Simulation summary

DD-RSH-CAM predicts that Fe on Pb's site in Pb2ZrTiO6 [R3m] (on the 3a site with 9 O neighbours at a mean 2.77 Å) (remark: a lower state may be missing; the carriers may be the host's own; a charge may not be stable; a further charge may be stable; this method missed its lab check) has a lowest value of q among the stable charge states of -2 e.
DD-RSH-CAM gives Be on Ge's site in alpha-quartz GeO2 [P3121] a lowest value of q among the stable charge states of -2 e.
DD-RSH-CAM gives Zr-site Ru (Ru(Zr)) in zircon-type ZrSiO4 (remark: a charge may not be stable; the carriers may be the host's own) a lowest value of q among the stable charge states of -4 e.
HSE predicts that P in an interstitial position (P(i)) in h-BN [P63/mmc] (remark: a lower state may be missing; a further charge may be stable; this method missed its lab check) has a lowest value of q among the stable charge states of -3 e.
HSE gives interstitial Cr in InAl3As4 [P-43m] (an ordered alloy) (remark: a lower state may be missing; a further charge may be stable; this method missed its lab check) a lowest value of q among the stable charge states of 0.00 e.
HSE gives Y-site Ag (Ag(Y)) in trigonal YOF (remark: a charge may not be stable; a lower state may be missing; the carriers may be the host's own; a further charge may be stable) a lowest value of q among the stable charge states of -4 e.
r2SCAN with HSE06 band edges predicts that Si in an interstitial position (Si(i)) in MgZn7Se8 [F-43m] (an ordered alloy) (remark: a lower state may be missing; a charge may not be stable; a further charge may be stable) has a lowest value of q among the stable charge states of -1 e.
HSE predicts that Si-site Ge (Ge(Si)) in α-Si3N4 [P31c] (on the 6c site with 4 N neighbours at a mean 1.74 Å) (remark: a charge may not be stable; a further charge may be stable; the carriers may be the host's own) has a lowest value of q among the stable charge states of -4 e.
r2SCAN with HSE06 band edges predicts that a cerium dopant on a lead site in tetragonal perovskite lead(II) titanate (remark: a lower state may be missing; a further charge may be stable; not checked against measurements) has a lowest value of q among the stable charge states of 0.00 e.
HSE predicts that Mg-site Er (Er(Mg)) in rutile MgF2 [P42/mnm] (remark: a lower state may be missing; a charge may not be stable; a further charge may be stable; this method missed its lab check) has a lowest value of q among the stable charge states of -1 e.
r2SCAN with HSE06 band edges predicts that Re on Zr's site in HfZrO4 [Cmmm] (remark: a charge may not be stable; the carriers may be the host's own) has a lowest value of q among the stable charge states of -3 e.
DD-RSH-CAM gives Al-site vanadium in ScAl7N8 [Cm] (an ordered alloy, on the 2a site with 4 N neighbours at a mean 1.91 Å) (remark: a charge may not be stable; this method missed its lab check) a lowest value of q among the stable charge states of -2 e.
r2SCAN+rVV10 with HSE06 band edges gives Ag in an interstitial position (Ag(i)) in GaAlSb2 [P-4m2] (an ordered alloy) (remark: a lower state may be missing; the guest may have taken a host atom's site) a lowest value of q among the stable charge states of -1 e.
DD-RSH-CAM predicts that Zn-site Gd (Gd(Zn)) in MgZnSe2 [P-4m2] (an ordered alloy) (remark: a further charge may be stable; this method missed its lab check) has a lowest value of q among the stable charge states of -1 e.
DD-RSH-CAM predicts that Co in an interstitial position (Co(i)) in Dy2O3 [Ia-3] (remark: a lower state may be missing; a further charge may be stable; this method missed its lab check) has a lowest value of q among the stable charge states of -1 e.
HSE gives Cr in an interstitial position (Cr(i)) in 2H-MoSe2 [P63/mmc] (remark: a lower state may be missing; this method missed its lab check) a lowest value of q among the stable charge states of 0.00 e.
r2SCAN with HSE06 band edges gives Ta in an interstitial position (Ta(i)) in monoclinic ZrO2 (remark: a lower state may be missing) a lowest value of q among the stable charge states of -1 e.